{"compound": "C9H16N2O4S", "space_group": "P21", "method": "r2SCAN+rVV10", "electron effective mass [m0]": 8.40}
{"compound": "TlInCl2", "space_group": "Amm2", "method": "r2SCAN+rVV10", "electron effective mass [m0]": 0.37}
{"compound": "C12H12F12", "space_group": "P-1", "method": "r2SCAN+rVV10", "electron effective mass [m0]": 2.30}
{"compound": "CsNaAgH3", "space_group": "P21/m", "method": "r2SCAN", "electron effective mass [m0]": 0.59}
{"compound": "La2TiVO6", "space_group": "P21/c", "method": "r2SCAN+U", "electron effective mass [m0]": 2.60}
{"compound": "La2Zr2O7", "space_group": "Fd-3m", "method": "r2SCAN", "electron effective mass [m0]": 1.50}
{"compound": "NiCoGeO4", "space_group": "P4122", "method": "r2SCAN+U", "electron effective mass [m0]": 0.38}
{"compound": "AgSbSe2", "space_group": "C2/c", "method": "r2SCAN+rVV10", "electron effective mass [m0]": 0.33}